DFT results

glassy Hf20.1Si9.9Y4.1O66 by r2SCAN+rVV10 (remark: a learned potential made the glass; this method failed its lab check; its conductivities tend to be low) → harmonic (Allen-Feldman) thermal conductivity at 100 K 0.360 W/(m K), harmonic (Allen-Feldman) thermal conductivity at 150 K 0.488 W/(m K), harmonic (Allen-Feldman) thermal conductivity at 200 K 0.584 W/(m K), harmonic (Allen-Feldman) thermal conductivity at 250 K 0.653 W/(m K), harmonic (Allen-Feldman) thermal conductivity at 400 K 0.771 W/(m K), harmonic (Allen-Feldman) thermal conductivity at 500 K 0.810 W/(m K)
amorphous Hf66Ta17Zr17 oxide by r2SCAN+rVV10 (remark: a learned potential made the glass; this method failed its lab check; its conductivities tend to be low) → harmonic (Allen-Feldman) thermal conductivity at 100 K 0.403 W/(m K), harmonic (Allen-Feldman) thermal conductivity at 150 K 0.557 W/(m K), harmonic (Allen-Feldman) thermal conductivity at 200 K 0.674 W/(m K), harmonic (Allen-Feldman) thermal conductivity at 250 K 0.761 W/(m K), harmonic (Allen-Feldman) thermal conductivity at 400 K 0.903 W/(m K), harmonic (Allen-Feldman) thermal conductivity at 500 K 0.948 W/(m K)
amorphous C42N28Si25H5 at 2.903 g/cm³ by r2SCAN+rVV10 (remark: a learned potential made the glass; the alloy has partly unmixed; this method failed its lab check; its conductivities tend to be low) → harmonic (Allen-Feldman) thermal conductivity at 100 K 0.486 W/(m K), harmonic (Allen-Feldman) thermal conductivity at 150 K 0.819 W/(m K), harmonic (Allen-Feldman) thermal conductivity at 200 K 1.09 W/(m K), harmonic (Allen-Feldman) thermal conductivity at 250 K 1.29 W/(m K), harmonic (Allen-Feldman) thermal conductivity at 400 K 1.66 W/(m K), harmonic (Allen-Feldman) thermal conductivity at 500 K 1.79 W/(m K)
glassy Zn23.2Sn12.6In6.3O57.9 by r2SCAN+rVV10 (remark: a learned potential made the glass; this method failed its lab check; its conductivities tend to be low) → harmonic (Allen-Feldman) thermal conductivity at 600 K 0.871 W/(m K)